Simulation summary

compound	case	functional	remark	result
the reaction RhCp(CO)2* + H* → Rh(CO)2* + CpH* on Rh(111)	-	harmonic transition-state theory on rev-vdW-DF2	this method missed its lab check on barriers; the path may rise further; only an estimate, as no saddle converged	log10 of the site-normalized forward rate constant in s⁻¹ at unit coverages, 200 °C 8.2; log10 of the site-normalized forward rate constant in s⁻¹ at unit coverages, 300 °C 8.9; log10 of the site-normalized forward rate constant in s⁻¹ at unit coverages, 400 °C 9.4; lg(k_rev/s⁻¹) at 300 °C, site-normalised, unit coverages 8.8
reaction ring-C6* → chain-C6* on Ni-terminated δ-Ni2Si(100) (axes b < a < c)	chain-C6: a chain of bare carbon atoms, ring-C6: a ring of bare carbon atoms	harmonic transition-state theory on RPBE//rev-vdW-DF2	-	log10(k_1/s⁻¹), forward step, T = 200 °C 10.4; log10(k_1/s⁻¹), forward step, T = 300 °C 10.9; log10(k_1/s⁻¹), forward step, T = 400 °C 11.3; log10 k_b(300 °C) in s⁻¹, backward reaction -7.1